Simulation summary

pristine Mo(110) compared with an amorphous Si3N4 surface carrying 4.3 NH2 and 4.3 NH groups per nm², initial uptake of Mo(CO)6 after the inhibitor methanesulfonic acid (100 Pa; a full layer wherever it stays), precursor pressure of 10 Pa
functional: transition-state theory on optB88-vdW//r2SCAN+rVV10 (no better than guessing on published processes)
remark: r2SCAN+rVV10 missed its lab check on sticking probabilities; first steps on ideal surfaces, not a film's selectivity; one patch of a glass that a learned potential made; the slab has a lower form; this approach missed its lab check on selectivity; uptake on Mo(110) may be too low; uptake on Si3N4 may be too high
log10 of the uptake rate on Mo(110) over that on Si3N4 (150 °C): -5.9
log10 of the uptake rate on Mo(110) over that on Si3N4 (250 °C): -5.5
log10 of the uptake rate on Mo(110) over that on Si3N4 (350 °C): -5.3